DFT results

formula	case	functional	remark	result	experimental value
wurtzite AlN with Li on 16.7% of the cation sites and Ta on 16.7% of the cation sites	stress-free, one quasi-random Al32Li8Ta8N48 cell, single domain	HSE	not checked against measurements; functionals disagree widely	piezoelectric coefficient e33 3.54 C m⁻²	-
SiO2(101) surface in the α-cristobalite phase with a silanol number of 4.9 OH/nm² (single silanols)	etch step (*O)2(*S)SiF + CH3F(g) → (*O)2SiF2 + *S(CH3) (CH3F breaking the Si-S back bond; S in place of one of the site's O neighbours), in-plane cell area of 1.63 nm²	r2SCAN+rVV10	this method missed its lab check on barriers	intrinsic activation barrier (referenced to the adsorbed reactants) 1.79 eV; E(TS) − E(separated reactants) 1.37 eV	-
Si(100)-2×1:H, with a single H on every dimer atom	reaction Si-H* + Hf(MeCp)2Me(OMe) → Si-Hf(MeCp)2(OMe)* + CH4 (Hf(MeCp)2Me(OMe) = methoxo(methyl)bis(methylcyclopentadienyl)hafnium), 1.18 nm² supercell, gas pressure 10 Pa	transition-state theory on r2SCAN+rVV10	this method missed its lab check on sticking probabilities; with estimated vibrations	log10 of the site-normalised net rate (s⁻¹) at 150 °C, parallel reactions not considered -10.5; log10 of the site-normalised net rate (s⁻¹) at 250 °C, parallel reactions not considered -8.9; log10 of the site-normalised net rate (s⁻¹) at 350 °C, parallel reactions not considered -7.7; log10 of the site-normalised net rate (s⁻¹) at 450 °C, parallel reactions not considered -6.8	-
aminated m-HfO2(001) with 3.8 bridging NH2/nm² and 3.8 bridging OH/nm²	reacted HBr (split into Br (on Hf) and H (on O)), surface concentration Γ = 0.95 nm⁻²	r2SCAN on r2SCAN+rVV10 geometries	the surface is metastable, as it has a lower form; other products may be lower	ΔVL on adsorption with respect to the adsorbate-free substrate 0.62 eV	-
the gas-phase dissociation AlCl3(NMe3) → AlCl3 + NMe3	-	ωB97M-V//ωB97X-D3(BJ)	not checked against measurements	energy required to break the bond at T = 0 K 1.89 eV	-
4H-SiC	fluorine–phosphorus complex (F_i–P_C), 4H polytype, charge 0, on the C site with 4 Si at 1.88 to 1.90 Å, atom: Si with 3 C at 1.87 to 1.90 Å, 1 F at 2.01 Å and 1 P at 2.18 Å, 2.0 Å from the defect	PBEsol ΔSCF on r2SCAN geometries	such values missed their lab check; the frozen core may make Si's shifts 10 to 20% too large	Si 2p core-level shift relative to the same site in the perfect crystal 0.01 eV; Si 2p BE shift referenced to the mean over Si sites in the pristine host 0.03 eV	-
Cr adatom on free-standing DV-graphene with 4 rim C atoms exchanged for O	at the saddle point for penetration through the sheet	r2SCAN+rVV10	the spin state depends on the k-mesh	m_Hirshfeld(Cr) 3.61 Bohr magnetons; total spin moment of the cell 3.7 Bohr magnetons	-
third transition state in the aqueous cleavage of the Hf-O bond of Hf(OH)3-OHf(OH)3 (a cluster model of HfO2) by two HF	3 further explicit waters, etchant at 1 mol/L, its parts already together, a path on which the metal first binds the new group; at this point: 2 H transfers	ωB97M-V/SMD//B3LYP-D4	-	Hf-O WBO (bond to leaving group) 0.34; IAO partial charge of the central Hf 1.81 e; intrinsic atomic orbital (IAO) charge of the departing oxygen -0.76 e	-
polar Pca2₁ ZrO2 with cation-site Ta and anion-site N fractions of 12.5% and 6.25% respectively	fully relaxed Zr28Ta4O60N4 supercell, one special quasi-random structure	r2SCAN+rVV10	not checked against measurements	one third of the trace of the optical dielectric tensor 5.39	-
gas-phase reaction CuEt → CuH + C2H4	-	CCSD(T)//PBE0-D3(BJ)	not checked against measurements	ΔH_rxn at 298 K 103.4 kJ/mol	-
RuAl(110) (clean surface)	Cl atom (bonded to Al and 2 Ru of the surface) of reacted SiH3Cl (split into SiH (on Ru), 2 × H (on Ru) and Cl (on Al and Ru)), surface concentration Γ = 1.00 nm⁻²	PBEsol ΔSCF on r2SCAN+rVV10 geometries	not checked against measurements; other products may be lower	Cl 2p3/2 XPS chemical shift referenced to Cl bonded to Si in the free SiH3Cl molecule after addition of the adsorbate-free surface's work function -2.50 eV	-
the aqueous cleavage of the Si-N bond of Si(NHSiH3)2F-NHSiH3 (a cluster model of silicon nitride) by HF with HCl	3 further explicit waters, etchant at 1 mol/L, its parts already together, associative path	ωB97M-V/SMD//B3LYP-D4	this method missed its lab check	Gibbs energy change ΔG for forming the prereaction complex from the separated reactants at 25 °C 18.2 kJ/mol; Gibbs energy of activation Δ‡G for TS1 measured from the isolated reactants (formation of the Si-F bond, 25 °C) 25.3 kJ/mol; relative Gibbs energy of intermediate 1 (adduct, 25 °C, separated reactants = 0) -19.6 kJ/mol; relative Gibbs energy of TS2 (hydrogen transfer, 25 °C, separated reactants as zero) -14.3 kJ/mol; Gibbs free energy of the second intermediate (adduct) relative to the separated reactants at 25 °C -31.0 kJ/mol; G(TS3, Si-O forming) − G(separated reactants) at 25 °C -19.0 kJ/mol	-
wet-etch step in which aqueous H3O⁺ breaks the Si-F bond of SiH(SiH3)2-F (a model cluster for silicon previously etched with a halogen) by acid hydrolysis	3 added explicit waters, c(etchant) = 1 mol/L, along the associative path	DLPNO-CCSD(T)/CBS//B3LYP-D4 plus ωB97M-V/SMD solvation	this method missed its lab check; the change with temperature is unreliable; probably too high, as the hydronium must stay beside the bond	log10 of the Eyring rate constant per bond (s⁻¹) at 80 °C and 1 M etchant -3.5; log10 of the Eyring rate constant per bond (s⁻¹) at 160 °C and 1 M etchant -2.4	-
rock-salt ZrN	-	rev-vdW-DF2	not checked against measurements	ΔEf -1.92 eV atom⁻¹	formation enthalpy -87 kcal/mol (298 K)
H atom adsorbed on Mo(110) at a H precoverage of 4.6 nm⁻²	A = 1.75 nm²	rev-vdW-DF2	-	shortest H-Mo distance (adsorbate H, surface Mo) 1.94 Å	-
wurtzite CoO(0001) with 5.7 bridging OH per nm² (a model of cobalt's native oxide) versus amorphous SiO2 with 4.1 OH per nm²	initial uptake of tricarbonyl(trimethylenemethane)ruthenium after the inhibitor acetylacetone (enol) (100 Pa; a full layer wherever it stays), p_precursor = 10 Pa	transition-state theory on rev-vdW-DF2//r2SCAN+rVV10 (no better than guessing on published processes)	this method missed its lab check on sticking probabilities; first steps on ideal surfaces, not a film's selectivity; one patch of a glass that a learned potential made; the limits are for a further step that takes 1 s or no time; the reference surface relaxed to a lower form; the slab has a lower form; this approach missed its lab check on selectivity; this method nearly closes the oxide's gap; uptake on oxidised Co is rough	lower limit of log10 of the uptake rate on oxidized Co over that on SiO2 at 250 °C -14.4; upper limit of the common logarithm of the ratio of the uptake rate on oxidized cobalt to that on SiO2 at 250 °C -12.0	-